Formula & Symmetry & System & Method & Remark & Result \\
\hline
BrMg3OP & R3m & - & r²SCAN & - & heat of formation -1.51 eV atom⁻¹ \\
KSn2SbTe4 & R-3m & - & r²SCAN+rVV10 & - & static dielectric constant ε_0 116.4 \\
HfRhZr & Fmmm & - & r²SCAN & - & net magnetization 0.00 μB/atom \\
BeLi6Si2 & P3m1 & - & r²SCAN & - & heat of formation -0.20 eV atom⁻¹ \\
InLuRh2 & Fm-3m & - & r²SCAN+rVV10 & - & net magnetization 0.00 μB/atom \\
BF3Lu2O3 & R32 & - & r²SCAN & - & V/N 12.8 Å³ per atom \\
CaCsO4Ta & I-4 & - & r²SCAN & - & static dielectric constant ε_0 5.4 \\
AlF6In2Na & Fm-3m & - & HSE06 & without LO-TO splitting & highest Γ-point phonon frequency 540 cm-1 \\
TiAu2Cd & Fm-3m & - & PBE & - & V/N 18.1 Å³ per atom \\
GeLi2Mg & F-43m & - & HSE06 & - & heat of formation -0.37 eV atom⁻¹ \\
Ga7Rb & R-3m & - & r²SCAN+rVV10, from the Fermi surface & - & directionally averaged Drude plasma energy 2.48 eV \\
O4SnW & I41/a & - & HSE06 & - & net magnetization 0.00 μB/atom \\
C4MgTa3 & Pm-3m & - & r²SCAN & - & density ρ 11.57 g/cm3; ΔE vs. competing phases 82 meV per atom; crystal binding energy relative to isolated atoms 7.44 eV atom⁻¹; DOS(E_F) 0.23 per eV per atom \\
F6PdRb2 & Fm-3m & - & r²SCAN & - & net magnetization 0.00 μB/atom \\
FrO6TaU & Pnma & - & r²SCAN & - & V/N 17.6 Å³ per atom \\
HgK4P2 & R-3m & - & r²SCAN+rVV10 & - & calculated direct band gap 1.36 eV \\
AsBr3Ca3 & Pm-3m & - & HSE06 & - & calculated direct band gap 2.49 eV \\
As3Cd2Sr2 & C2/m & - & r²SCAN+rVV10 & - & electron density-of-states effective mass 0.39 m_0; smallest principal value of the conduction-band effective mass tensor 0.18 m_0; electron effective mass in the heaviest direction 0.60 m_0; splitting between the lowest and next conduction bands at the conduction band minimum 0.88 eV; density of states effective mass of holes m_dh 0.98 m_0; lowest hole effective mass in any crystal direction 0.16 m_0 \\
KSiBO4 & Pna21 & gap: HSE06, wavelength: 589, thickness: 500 & r²SCAN & - & calculated Kane energy E_P of the lowest direct interband transition 0.00 eV \\
Ga2ILa2 & P63/mmc & - & PBEsol with the coupling to phonons & - & γ 5.89 mJ/(mol K²) \\
CsLi2Sb & Pmmn & temperature: 300 & Boltzmann equation in PET-MAD, on a structure that the potential relaxed and DFT didn't & - & MLIP-BTE fraction of phonon thermal conductivity arising from intermode tunneling at 300 K 6 %; MLIP-BTE ratio of four-phonon to total scattering for heat-conducting modes at T = 300 K 30 %; cutoff MFP giving half of the total lattice thermal conductivity at 300 K by the BTE with a machine-learned force field 8.7 nm \\
AuLi3Na2O4 & C2/m & - & r²SCAN+rVV10 & - & net magnetization 0.00 μB/atom \\
cubic Cl3MnTl & - & - & r²SCAN+rVV10, averaged at 300 K & - & ⟨m_h*⟩ 2.56 m_0 \\
Hf2PdZr & P4/mmm & - & r²SCAN & - & density ρ 11.41 g/cm3; crystal binding energy relative to isolated atoms 5.97 eV atom⁻¹; DOS(E_F) 0.786 per eV per atom \\
Cu3PSe4 & Pmn21 & - & r²SCAN & - & static dielectric constant ε_0 13.8 \\
Al2Cs2O5 & C2/m & - & an optimally tuned hybrid (PBE-based, with a spin-orbit correction) & - & offset of the lowest direct gap above the band gap, calculated with the optimally tuned hybrid 0.20 eV \\
BeThO3 & P21 & - & r²SCAN+rVV10 & - & heat of formation -3.52 eV atom⁻¹ \\
Ca2GaPd2 & C2/c & - & r²SCAN & - & net magnetization 0.00 μB/atom \\
BaC4O4 & I41/a & - & DD-r²SCANH with spin-orbit coupling & - & calculated E_gap 5.49 eV \\
CsInSiS4 & I-4 & - & r²SCAN+rVV10 & - & calculated E_gap 3.39 eV \\
IBr & Cmcm & - & HSE06 & - & calculated direct band gap 2.45 eV \\
Ga2GeW & P42/mnm & - & PBE & - & net magnetization 0.00 μB/atom \\